PBEsol on r²SCAN+rVV10 geometries predicts that a slab model of the orthorhombic Pca21 Hf0.5Zr0.5O2 (011) surface (free-standing, 8 cation layers) (polar axis c, Hf and Zr in alternate planes, with 3 × (O replaced by 2 F) on each face per 37 Å² cell) (remark: not checked against measurements; includes the effect of the field from its faces' net charge) has an energy relative to the bulk monoclinic (P21/c) phase and free HF and H2O at 0 K of -151.7 meV per cation.